Formula & Space group & Functional & Bulk modulus [GPa] \\
\hline
Eu$_{2}$O$_{11}$Te$_{4}$ & C2/c & r²SCAN & 53 \\
AsK$_{3}$Te$_{3}$ & P2$_{1}$3 & r2SCAN+rVV10 & 13 \\
C$_{27}$HfV$_{26}$ & Fm$\bar{3}$m & r²SCAN & 316 \\
O$_{8}$P$_{2}$V$_{3}$ & P4$_{3}$32 & r2SCAN+U & 145 \\
BiRuS & P2$_{1}$/c & r²SCAN & 126 \\
Ca$_{3}$O$_{16}$Sc$_{8}$Y & Pm & r²SCAN & 162 \\
KIr2ZnGe2 & P4/nmm & r2SCAN+rVV10 & 27 \\
ScAl7P8 & P3m1 & r²SCAN & 86 \\
CsIr$_{4}$LaSi$_{4}$ & P4/nmm & r²SCAN & 69 \\
Ru2HfSi & Fm-3m & r²SCAN & 247 \\
CuPtTe & P$\bar{3}$m1 & r2SCAN+D4 & 76 \\
famatinite-type Ga$_{3}$InN$_{4}$ & - & r2SCAN+rVV10 & 184 \\
CaLaHgAuO4 & P2/m & r²SCAN & 85 \\
Cu$_{4}$Ni$_{8}$Sc$_{5}$Sn$_{12}$Zr$_{7}$ & Cm & r²SCAN & 115 \\
F$_{2}$O$_{3}$PY$_{3}$Zn & R$\bar{3}$m & r²SCAN & 128 \\
GePtZr & Pnma & r²SCAN & 182 \\